Hg₂AgBSe₃S (Pmn2₁) / LDA (remark: doubtful: it includes the strain energy of another functional's geometry) / energy of mixing from AgHg2BS4 and AgHg2BSe4 in the Pmn21 structure -6.414 meV/atom